Computed values

When an unsupported 0.68-nm-thick nanosheet with (110) faces, made of cubic Ir (Fm-3m) (slab of 5 atomic layers, ordered H adlayer (9.5 atoms/nm²) on the top surface) is calculated with PBEsol on rescaled r²SCAN geometries (remark: not checked against measurements), the hydrogen adsorption energy ΔE_ads per adatom (referenced to ½ H2, negative if favorable, without zero-point correction) is -0.76 eV. When gaseous TaMeCl (name: chloro(methyl)tantalum) is calculated with ωB97M-V without VV10//ωB97X-D3(BJ) (remark: not checked against measurements; a ground state's spin is unsure), the static electronic polarizability (αxx + αyy + αzz)/3 is 12.0 Å3. We ran LAK on r²SCAN geometries on an O atom (bonded to 3 In; 3.46 Å from the defect) at an O vacancy (charge +2; the missing O was bonded to 3 In and 1 Zn; nearest metals In at 2.4 Å, In at 2.4 Å, In at 2.5 Å, Zn at 2.5 Å and Zn at 3.2 Å) in non-crystalline In–Ga–Zn oxide with [In]:[Ga]:[Zn] = 4:1:1 (remark: such values missed their lab check; a learned potential made the glass) and found that its electric quadrupole coupling constant C_Q of the O-17 nucleus is 6.11 MHz. We ran one-shot HSE06 on r²SCAN+rVV10 orbitals and geometries on a free-standing (-111) slab of monoclinic (P21/c) ZrO2 with 3 cation layers (H2O coverage of 4 per 44 Å² on each side) (remark: not checked against measurements; some molecules are loosely bound and turn easily; sensitive to the arrangement of H; the k-mesh can miss a band edge) and found that its ionisation energy on the higher-vacuum-level side is 7.35 eV, its ionization energy of the surface with the lower vacuum level is 6.43 eV, its electron affinity Eea of the termination with the higher vacuum energy is 1.78 eV, its electron affinity of the surface with the lower vacuum level is 0.87 eV and its calculated bandgap (counting any surface states) is 5.6 eV. We ran rev-vdW-DF2 on the bond scission of adsorbed O3 that gives O2* and O* on rhodium (111) (remark: this method missed its lab check; it probably has a faster way to split; no saddle, as the path falls straight to the products; a reactant or product has no intact minimum) and found that its maximum energy along the proposed reaction path, relative to the gas-phase reactant is -2.73 eV. When polar orthorhombic (Pca21) HfO2 with Lu on 6.25% of the cation sites and Nb on 6.25% of the cation sites (relaxed lattice parameters and positions (zero stress), one Hf28Lu2Nb2O64 SQS, no configurational averaging) is calculated with r²SCAN+rVV10, the cell volume per cation is 33.19 Å3 and the mean polar displacement of the anions from their fluorite sites is 0.287 Å. We ran HSE06 on r²SCAN geometries on a Ga atom (with a share of the trapped electrons; neighbours O at 1.92, 2.01 and 2.09 Å; nearest metal Zn at 2.44 Å; 1.55 Å from the defect) at an O vacancy (charge 0; the missing O was bonded to 2 Ga and 1 Zn; nearest metals Zn at 1.5 Å, Ga at 1.5 Å, Ga at 2.6 Å, In at 3.3 Å and In at 3.8 Å) in amorphous InGaZnO4 with a low mass density of 5.24 g cm⁻³ (remark: such values missed their lab check; a learned potential made the glass; includes a lasting rearrangement of the glass) and found that its NQCC C_Q for Ga-71 is -37.9 MHz and its asymmetry ηQ of the quadrupole coupling tensor is 0.23. When pentakis(dimethylamido)tantalum adsorbed on a full inhibitor layer of acetic acid (bound by AcOH → C2H3O2* + ½ H2; 6.7 per nm²) on bare copper(111) (lateral cell area: 1.48 nm²) is calculated with transition-state theory on optB88-vdW//r²SCAN+rVV10 (remark: not checked against measurements; with estimated vibrations), the log10[k_des,mol (s⁻¹)] at 150 °C is 11.7. When Fe on Hf's site in HfZrO4 (Pc) (polar orthorhombic phase, Hf and Zr in alternate (001) planes, charge 0, spin 3, about C1 symmetry, nucleus: O with 1 Fe at 2.09 Å, 1 Hf at 2.31 Å and 1 Zr at 2.32 Å, 2.09 Å from the atom with the most spin) is calculated with hybrid DFT (HSE06) (remark: a lower, rearranged state exists), the net p-electron spin within the atom's projector augmented-wave sphere is 0.724 electrons. When the bond scission of adsorbed AlH3Br that gives AlH3* and Br* on molybdenum (110) is calculated with harmonic transition-state theory on r²SCAN+rVV10//rev-vdW-DF2 (remark: the same calculation in rev-vdW-DF2 missed its lab check on barriers; a bond is so stretched that an adsorbate may be little more than its pieces; no saddle, as the path falls straight to the products; further bonds break past the saddle), the decadic logarithm of the forward rate coefficient in s⁻¹ at 200 °C is 11.5, the decadic logarithm of the forward rate coefficient in s⁻¹ at 300 °C is 11.8 and the decadic logarithm of the forward rate coefficient in s⁻¹ at 400 °C is 12.0. When F_O in amorphous In-Ga-Zn-O (In:Ga:Zn = 3:2:1) (averaged over sites, EF = CBM, ½F2 and ½O2 references) is calculated with HSE06 (relaxed in HSE06) (remark: a learned potential made the glass; not checked against measurements), the E^f (q = +1) is -0.92 eV. We ran DD-RSH-CAM on a Ge_Se center in monoclinic As2Se3 (P21/c) (site 4e (2 × As, mean bond length 2.43 Å)) (remark: a charge may not be stable) and found that its trap level Et − Ev (0/-) is 1.34 eV, its trap depth Ec − Et (0/-) is 0.85 eV, its trap level Et − Ev (-/2-) is 1.56 eV and its trap depth Ec − Et (-/2-) is 0.62 eV. When vacancy-mediated migration of gallium in orthorhombic NiSi (Pnma) (at a Si lattice site with a paired Si vacancy, cell axes ordered b < a < c, rich limits bounded by the pure elements or by spontaneously forming vacancies, no competing compounds included) is calculated with RPBE on r²SCAN geometries (remark: the same calculation in r2SCAN missed its lab check; an upper bound; diffusion in real samples may be far faster), the activation energy of diffusion with equilibrium vacancies, Ni-rich is 1.97 eV and the activation energy of diffusion with equilibrium vacancies, Si-rich is 2.90 eV. When Br atom transfer from adsorbed SiBr2N(CH3)2 to the Si-terminated C54-TiSi2(111) surface, leaving SiBrN(CH3)2* is calculated with optB88-vdW//rev-vdW-DF2 (remark: the same calculation in rev-vdW-DF2 missed its lab check), the transition-state energy relative to the adsorbed reactant is 0.44 eV. We ran rev-vdW-DF2//r²SCAN+rVV10 on the reaction PH2* → PH* + H* (decomposition of an adsorbed fragment; the group's H moves to a surface Ge atom that is three or more bonds from its site, and its P atom bonds to a surface Sn atom that is bonded to its site) at the two atoms of one dimer (Ge-PH2 and Sn-H) on otherwise clean Ge(001)-(2×1) surface (2.56 nm² slab cell) (remark: r2SCAN+rVV10 missed its lab check on barriers) and found that its activation energy is 2.15 eV and its activation energy for the back reaction is 2.06 eV. When polar o-HfO2 with 9.38% of the cations replaced by Ti (σ = 0, Hf29Ti3O64 SQS (one configuration), homogeneous P reversal through P4_2/nmc) is calculated with r²SCAN+rVV10 (remark: not checked against measurements; the tetragonal structure is distorted), the energy barrier to polarisation reversal, ΔEb is 67.8 meV per formula unit, the E_reversed − E_initial (dopants fixed in place) is 2.8 meV per formula unit and the ½ΔP on switching, c-axis component is 53.2 μC cm⁻². When a C atom (bonded to H and 2 C; one of 3 alike) of intact adsorbed pyridine on a-Si3N4 with 4.3 NH2/nm² and 4.3 NH/nm² (0.86 nm⁻² coverage) is calculated with r²SCAN+rVV10 (remark: one small patch, and a learned potential made the glass; the surface is metastable, as it has a lower form), the d(C–H) is 1.08 Å, the d(C–C) is 1.39 Å and the height above the topmost non-hydrogen atom of the adsorbate-free surface is 2.0 Å. We ran HSE06 on r²SCAN geometries on an O atom (bonded to 3 In and 1 Zn; 2.89 Å from the defect) at an O vacancy (charge 0; the missing O was bonded to 2 In and 2 Zn; nearest metals Zn at 1.7 Å, In at 1.7 Å, In at 2.3 Å, Zn at 3.0 Å and Ga at 3.5 Å) in non-crystalline In–Ga–Zn oxide with [In]:[Ga]:[Zn] = 1:1:2 (remark: such values missed their lab check; a learned potential made the glass; the structure isn't a minimum in HSE06) and found that its electric quadrupole coupling constant C_Q of the O-17 nucleus is 1.42 MHz. When the reaction MoO2Br2 → MoO2Br* + Br* on a-Ta2O5 with an OH site density of 4.7 sites/nm² (lateral cell area: 1.27 nm²) is calculated with r²SCAN+rVV10 (remark: this method missed its lab check on barriers; a higher saddle may lie on the way; includes a surface proton's move; one patch of a glass that a learned potential made; other bonds change too; the saddle may be that of another motion; the slab has a lower form), the surface reaction barrier starting from the adsorbed state is 0.13 eV. When SiH2(NEt2)2 adsorbed on bare cubic TaN(100), distorted (coverage 0.65 × 10¹⁴ cm⁻², molecular state) is calculated with vdW-DF2 (remark: the thin slab distorts; the surface is metastable, as it has a lower form), the shortest adsorbate–surface Si–N distance is 1.77 Å. We ran r²SCAN+rVV10 on layered hexagonal Al0.67Sc0.33N alloyed with B (4.17% of the cation sublattice), flat layers imposed (relaxed lattice parameters and positions (zero stress), one Al30Sc16B2N48 SQS, no configurational averaging) and found that its cell volume per cation is 21.73 Å3 and its c/a lattice parameter ratio is 1.277. We ran ωB97X-D3(BJ) on the gas-phase oxidative addition Rh(C2H4)Cp + H2O → RhH(C2H4)Cp(OH) and found that its change in entropy from reactants to products at 298 K and 1 bar is -150.3 J/(mol K) and its zero-point energy correction to the reaction enthalpy is 7.2 kJ/mol. When the gas-phase protolysis CoCp2 + HCl → CoCpCl + CpH is calculated with transition-state theory with Eckart tunneling on r²SCAN-D4//ωB97X-D3(BJ) (remark: the same calculation in ωB97M-V missed its lab check on rates; a lower saddle may exist; needs a change of spin, so may be far slower; a path in another spin may be far faster), the common logarithm of the second-order rate constant k∞ in cm³/(molecule·s) at 100 °C via the doublet pathway is -23.8, the common logarithm of the second-order rate constant k∞ in cm³/(molecule·s) at 200 °C via the doublet pathway is -21.5, the common logarithm of the second-order rate constant k∞ in cm³/(molecule·s) at 300 °C via the doublet pathway is -20.0 and the common logarithm of the second-order rate constant k∞ in cm³/(molecule·s) at 400 °C via the doublet pathway is -19.0. We ran hybrid DFT (HSE06) on polar orthorhombic (Pca21) HfO2 with Si on 6.25% of the cation sites, with the dopants filling adjacent cation planes in turn, normal to the polar phase's b axis (stress-free, Hf30Si2O64 cell) (remark: not checked against measurements; the polar phase is strongly distorted) and found that its calculated bandgap (counting any defect levels) is 6.2 eV.